Simulation summary

DFT-PBEsol run on Na2VNO6 in R32, no. 155 finished: crystallographic density Dx = 2.506 g/cc, nearest-neighbor distance averaged over all atoms = 1.627 Å, unit-cell parameter a = 5.430 Å, c-axis lattice parameter = 16.11 Å, ⟨d⟩ from the V site to its 3 NNs = 1.654 Å
PET-OMat-S (machine-learned potential) run on ordered Ge0.5Si0.5O2 in I-4, no. 82, biaxially strained by +2.4% in the (110) plane finished: atomic volume = 16 Å³/atom
DFT-PBE run on MnOTe in Imm2, no. 44, biaxially strained by +2% in the (001) plane finished: magnetic moment = 0.0 μB/atom
PBE+D3(BJ) run on WMoSe2Te2 in P-6m2, no. 187 finished: calculated E_gap = 0.5 eV
DFT-PBE run on KTlH2O2 in Amm2, no. 38, pressure: 6 GPa finished: unit-cell parameter a = 3.807 Å, b = 4.028 Å, c-axis lattice parameter = 10.55 Å, crystallographic density Dx = 5.698 g/cc, nearest-neighbor distance averaged over all atoms = 1.484 Å, ⟨d⟩ from the Tl site to its 10 NNs = 2.808 Å
DFT-PBEsol run on Sc4InYN6 in Cm, no. 8 finished: atomic volume = 12 Å³/atom
DFT-PBE run on InAlO3 in R-3c, no. 167 finished: modulus of rigidity (Hill average) = 71.92 GPa, Young's modulus E in the Hill approximation = 190.5 GPa, elastic stiffness constant C11 = 310.7 GPa, elastic stiffness constant C12 = 209.0 GPa, elastic stiffness constant C13 = 83.63 GPa
PET-OMAD-S (machine-learned potential) run on CdSnPSb in R3m finished: lowest q = 0 optical phonon frequency ν_opt (minus sign if imaginary) = 33.55 cm-1
DFT-PBE run on WTiO4 in Cmmm, no. 65, biaxially strained by -4.5% in the (100) plane finished: density of states N(E) averaged over approximately EF ± 0.2 eV = 0.578 states/eV per atom, elastic strain energy = 89.60 meV/atom, mean in-plane stress σ∥ (positive = tensile) = -31.40 GPa
DFT-PBE run on CdMnS2 in P-3m1, no. 164 (remark: not the ground state) finished: magnetic moment = 1.2 μB/atom
DFT-PBE run on ordered ZnS0.5Se0.5 in P3m1, no. 156, pressure: 3 GPa finished: unit-cell parameter a = 3.890 Å, c-axis lattice parameter = 12.76 Å, crystallographic density Dx = 4.803 g/cc, nearest-neighbor distance averaged over all atoms = 2.365 Å, shortest Se–neighbor distance in the first coordination shell = 2.414 Å, longest Se–X distance (X = first-shell neighbor) = 2.451 Å
DFT-PBEsol run on Ga2Te2ClI, sheet (remark: doubtful: the k-points may have missed a band edge, or a crossing of bands) finished: electron band mass = 0.36 m_e
rSCAN run on WC in P63mc, no. 186 finished: density of states N(E) averaged over approximately EF ± 0.2 eV = 0.410 states/eV per atom
PET-OMat-S (machine-learned potential) run on Pb3S2Se in I4/mmm finished: E_form = -0.5 eV atom⁻¹
DFT (LDA) run on In3GaSe2S2 in P3m1, no. 156, biaxially strained by +1.5% in the (0001) plane (remark: doubtful: the gap is so narrow that the bands may be inverted) finished: mh* (harmonic average over directions) = 0.273 m_e
PW91 run on CdPtF6 in R-3 finished: calculated E_gap = 2.3 eV
DFT-PBEsol run on IrCo3 in P-6m2, +1% biaxial strain in the (0001) plane finished: magnetic moment = 1.3 μB/atom
DFT-PBEsol run on YInN2 in R-3m, on the lattice of ScInN2 (remark: doubtful) finished: mh* (harmonic average over directions) = 0.399 m_e
DFT-PBEsol run on KScHf2O6 in Amm2, no. 38, pressure: 10 GPa finished: atomic volume = 13 Å³/atom
r²SCAN+SOC run on MoW2N3 in I4/mmm, no. 139 finished: E_form = -0.1 eV atom⁻¹
DFT-PBE run on MgCd2Zn2Te5 in R3m finished: atomic volume = 33 Å³/atom
DFT-PBE run on Li8SnO6 in R-3 (remark: doubtful) finished: mh* (harmonic average over directions) = 1.981 m_e
DFT-PBEsol run on MoCo2 in Fd-3m, no. 227 finished: atomic volume = 12 Å³/atom
PET-OMAD-S (machine-learned potential) run on ordered Sn0.5Ge0.5 in F-43m, no. 216 finished: compression modulus = 49 GPa